Computed values

r2SCAN+SOC + Boltzmann transport with a constant mean free path gives Mo2SbS2 (space group P21/m) (r2SCAN structure, axes b < a < c) (remark: not checked against measurements) a transverse orbital magnetoresistance Δρ/ρ (averaged over three axes, with field times mean free path at 100 T nm) of 0.69 %, a transverse orbital magnetoresistance Δρ/ρ (averaged over three axes, with field times mean free path at 1000 T nm) of 31 %, a longitudinal orbital magnetoresistance Δρ/ρ (averaged over three axes, with field times mean free path at 100 T nm) of 0.38 % and a longitudinal orbital magnetoresistance Δρ/ρ (averaged over three axes, with field times mean free path at 1000 T nm) of 15 %.

r2SCAN meta-GGA gives Se on O's site in alpha-quartz SiO2 (space group P3221) (net spin 1 μB at charge -1 and 0 μB at charge -2, in a metastable form at charge -2) (remark: one charge is never the lowest (negative U); it has rearranged away from the named sites; one vibration describes it poorly; one charge would lose its carrier to a band; from an extrapolated curve; such barriers missed their lab check, and real ones can be far lower) a Marcus capture barrier (electron capture at charge -1) of 0.65 eV.